Calculated properties

Q: What does r²SCAN+U give for monoclinic F$_{5}$MgV [C2/c]?
A: The electron effective mass m* is 31.00 m0.

Task: estimate the DFT (r2SCAN) result for tetragonal BaBiKO$_{4}$ [I4mm].
Answer: electron effective mass m* 0.73 m0

Task: estimate the r²SCAN+rVV10 result for triclinic C$_{10}$H$_{5}$FN$_{2}$ [P-1].
Answer: electron effective mass m* 2.90 m0

Q: What does r²SCAN+rVV10 give for monoclinic C$_{13}$H$_{13}$BrO$_{3}$ [Cc]?
A: The electron effective mass m* is 4.30 m0.

Task: estimate the r²SCAN+U result for monoclinic Ca$_{2}$HfMoO$_{6}$ [P2$_{1}$/c].
Answer: electron effective mass m* 7.70 m0

Task: estimate the r²SCAN+U result for cubic FeLaO$_{6}$SrTi [F-43m].
Answer: electron effective mass m* 2.30 m0

Task: estimate the r²SCAN+rVV10 result for monoclinic Ba$_{2}$LaSe$_{4}$Tl [P2/m].
Answer: electron effective mass m* 0.53 m0

Q: What does DFT (r2SCAN) give for monoclinic CaF$_{6}$Sn$_{2}$ [C2/c]?
A: The electron effective mass m* is 2.60 m0.

Task: estimate the r²SCAN+rVV10 result for monoclinic ordered Ba$_{0.5}$Ca$_{2.5}$As$_{2}$ [C2/m].
Answer: electron effective mass m* 0.83 m0

Q: What does r²SCAN+rVV10 give for orthorhombic Ba$_{2}$CaSb$_{2}$ [Ibam]?
A: The electron effective mass m* is 0.37 m0.

Task: estimate the DFT (r2SCAN) result for pyrite-type nickel disulphide [Pa-3].
Answer: electron effective mass m* 1.80 m0

Task: estimate the hybrid DFT (HSE06) result for YIrO4 [P21/c].
Answer: electron effective mass m* 3.70 m0

Q: What does r²SCAN+rVV10 give for trigonal As$_{2}$S$_{6}$SnTl$_{2}$ [P-3]?
A: The electron effective mass m* is 0.39 m0.

Q: What does r²SCAN+rVV10 give for cubic Br$_{12}$Cs$_{4}$Sn$_{3}$Sr [Im-3m]?
A: The electron effective mass m* is 0.30 m0.

Q: What does r²SCAN+rVV10 give for monoclinic Cs$_{2}$Hg$_{3}$I$_{8}$·H$_{2}$O [Cm]?
A: The electron effective mass m* is 0.35 m0.

Q: What does r²SCAN+rVV10 give for monoclinic LaLiSr$_{2}$Te$_{4}$ [P2/m]?
A: The electron effective mass m* is 0.44 m0.

Task: estimate the r²SCAN+rVV10 result for rhombohedral Ac$_{3}$Na$_{3}$S$_{8}$U [R-3m].
Answer: electron effective mass m* 3.10 m0

Q: What does DFT (r2SCAN) give for tetragonal K$_{2}$LiO$_{4}$Sb [I-4]?
A: The electron effective mass m* is 0.55 m0.

Q: What does r²SCAN+rVV10 give for monoclinic Cu$_{2}$F$_{8}$Ge [C2/m]?
A: The electron effective mass m* is 30.00 m0.

Task: estimate the r²SCAN+U result for tetragonal F$_{4}$Fr$_{2}$Mn [I4/mmm].
Answer: electron effective mass m* 0.38 m0

Q: What does r²SCAN+U give for tetragonal CrF$_{3}$Rb perovskite?
A: The electron effective mass m* is 3.00 m0.

Task: estimate the r²SCAN+rVV10 result for monoclinic SSeSi [C2/m].
Answer: electron effective mass m* 0.87 m0

Q: What does r²SCAN+rVV10 give for In(IO3)2(OH)·H2O [P-1]?
A: The electron effective mass m* is 1.20 m0.

Task: estimate the r²SCAN+rVV10 result for orthorhombic F$_{5}$O$_{2}$Zr [Cmmm].
Answer: electron effective mass m* 3.20 m0